Calculated properties

Cu$_2$AlBSe$_4$ (100) surface [I$\bar{4}$, #82], 5.4 Å thin film by PBEsol (remark: doubtful: the cells may differ in a second way, such as a distortion that only some of them made, so their differences needn't come from the stated change) => calculated smallest direct gap 0.933 eV
CuAlTe2 [Pm], sheet, 1 layer by HISS => calculated smallest direct gap 2.366 eV; vs measured: bulk CuAlTe2 (I-42d): band gap = 2.06 eV
InSbSe$_2$ (10$\bar{1}$0) surface [R$\bar{3}$m, #166], 12.0 Å thin film by LDA => calculated smallest direct gap 0.288 eV
Cs$_6$AlSb$_3$ (010) surface [P2$_1$/m, #11], 6.4 Å thin film by r2SCAN => calculated smallest direct gap 0.648 eV